When a lone Mo adatom on the Zn-alloyed W(110) surface, with Zn in 25% of top-layer sites is calculated with transition-state theory on PBEsol with r2SCAN+rVV10's prefactor (remark: not checked against measurements; the added element's arrangement is assumed), the rate per path of hopping in the easiest direction (25 °C) is 8.6e-16 s⁻¹, the rate per path of hopping in the easiest direction (100 °C) is 3.1e-10 s⁻¹, the rate per path of hopping in the easiest direction (250 °C) is 0.00066 s⁻¹ and the rate per path of hopping in the easiest direction (400 °C) is 2.1 s⁻¹.

We ran transition-state theory on r2SCAN+rVV10 on a single Co adatom on a single pseudomorphic layer of Cu on Ru(0001) (remark: not checked against measurements; the added element's arrangement is assumed; only a scale, as the barrier is under 3 kT) and found that its rate per path of hopping in the easiest direction (25 °C) is 1.5e+11 s⁻¹, its rate per path of hopping in the easiest direction (100 °C) is 2.6e+11 s⁻¹, its rate per path of hopping in the easiest direction (250 °C) is 5e+11 s⁻¹ and its rate per path of hopping in the easiest direction (400 °C) is 7.2e+11 s⁻¹.

When Ru/Ru(2 ML)/Cu(111) (single adatom, pseudomorphic film) is calculated with transition-state theory on PBEsol (remark: not checked against measurements; a lower route may have been missed; the adatom is partly embedded, or the surface buckles under it; probably depends on the cell's size; functionals disagree on its spin; the added element's arrangement is assumed; the prefactor is assumed, and may be tenfold off), the rate per path of hopping in the easiest direction (25 °C) is 18 s⁻¹, the rate per path of hopping in the easiest direction (100 °C) is 4800 s⁻¹, the rate per path of hopping in the easiest direction (250 °C) is 2.9e+06 s⁻¹ and the rate per path of hopping in the easiest direction (400 °C) is 1.1e+08 s⁻¹.

We ran transition-state theory on PBEsol with r2SCAN+rVV10's prefactor on a single Mo atom adsorbed on Mo(110) (remark: the same calculation in r2SCAN+rVV10 missed its lab check on barriers) and found that its rate per path of hopping in the easiest direction (25 °C) is 170 s⁻¹, its rate per path of hopping in the easiest direction (100 °C) is 18000 s⁻¹, its rate per path of hopping in the easiest direction (250 °C) is 3.6e+06 s⁻¹ and its rate per path of hopping in the easiest direction (400 °C) is 6.7e+07 s⁻¹.

When one phosphorus atom adsorbed on a graphene sheet is calculated with transition-state theory on r2SCAN+rVV10 (remark: this method missed its lab check on barriers; functionals disagree on its spin; the prefactor is assumed, and may be tenfold off; only a scale, as the barrier is under 3 kT), the rate per path of hopping in the easiest direction (25 °C) is 5.7e+12 s⁻¹, the rate per path of hopping in the easiest direction (100 °C) is 7.3e+12 s⁻¹, the rate per path of hopping in the easiest direction (250 °C) is 1e+13 s⁻¹ and the rate per path of hopping in the easiest direction (400 °C) is 1.4e+13 s⁻¹.

When an individual Mo atom on an uncovered TiC(100) substrate is calculated with transition-state theory on RPBE with r2SCAN+rVV10's prefactor (remark: the same calculation in r2SCAN+rVV10 missed its lab check on barriers), the rate per path of hopping in the easiest direction (25 °C) is 9e-06 s⁻¹, the rate per path of hopping in the easiest direction (100 °C) is 0.038 s⁻¹, the rate per path of hopping in the easiest direction (250 °C) is 520 s⁻¹ and the rate per path of hopping in the easiest direction (400 °C) is 100000 s⁻¹.

When a carbon adatom on silver (111) is calculated with transition-state theory on RPBE with r2SCAN+rVV10's prefactor (remark: the same calculation in r2SCAN+rVV10 missed its lab check on barriers), the rate per path of hopping in the easiest direction (25 °C) is 3.8e+10 s⁻¹, the rate per path of hopping in the easiest direction (100 °C) is 1.1e+11 s⁻¹ and the rate per path of hopping in the easiest direction (250 °C) is 4e+11 s⁻¹.

When an individual Ni atom on an uncovered AlN(10$\bar{1}$0) substrate is calculated with transition-state theory on r2SCAN+rVV10 (remark: this method missed its lab check on barriers; assumes that the spin changes freely along the path; functionals disagree on its spin), the rate per path of hopping in the easiest direction (25 °C) is 1.8e+07 s⁻¹, the rate per path of hopping in the easiest direction (100 °C) is 2.1e+08 s⁻¹, the rate per path of hopping in the easiest direction (250 °C) is 3.6e+09 s⁻¹ and the rate per path of hopping in the easiest direction (400 °C) is 1.7e+10 s⁻¹.

When a single adsorbed Co atom on Co(0001) surface-alloyed with Ag to 25% of the top layer is calculated with transition-state theory on RPBE (remark: not checked against measurements; the added element's arrangement is assumed), the rate per path of hopping in the easiest direction (25 °C) is 0.0012 s⁻¹, the rate per path of hopping in the easiest direction (100 °C) is 1.7 s⁻¹, the rate per path of hopping in the easiest direction (250 °C) is 6500 s⁻¹ and the rate per path of hopping in the easiest direction (400 °C) is 630000 s⁻¹.

When an isolated Ru adatom on Ti(0001) under 3% biaxial compressive strain is calculated with transition-state theory on PBEsol (remark: not checked against measurements; probably depends on the cell's size; the clean slab's structure differs between functionals), the rate per path of hopping in the easiest direction (25 °C) is 2.2e+06 s⁻¹, the rate per path of hopping in the easiest direction (100 °C) is 3.6e+07 s⁻¹, the rate per path of hopping in the easiest direction (250 °C) is 8.6e+08 s⁻¹ and the rate per path of hopping in the easiest direction (400 °C) is 5e+09 s⁻¹.

When a tantalum adatom on nickel (111) is calculated with transition-state theory on RPBE (remark: the same calculation in r2SCAN+rVV10 missed its lab check on barriers; only a scale, as the barrier is under 3 kT), the rate per path of hopping in the easiest direction (250 °C) is 2.3e+11 s⁻¹ and the rate per path of hopping in the easiest direction (400 °C) is 3.9e+11 s⁻¹.

We ran transition-state theory on r2SCAN+rVV10 with PBEsol's prefactor on a ruthenium adatom on rhodium (111) (remark: this method missed its lab check on barriers; functionals disagree on its spin; the slab's magnetism may be an artefact) and found that its rate per path of hopping in the easiest direction (25 °C) is 1.2e+10 s⁻¹, its rate per path of hopping in the easiest direction (100 °C) is 3.5e+10 s⁻¹ and its rate per path of hopping in the easiest direction (250 °C) is 1.2e+11 s⁻¹.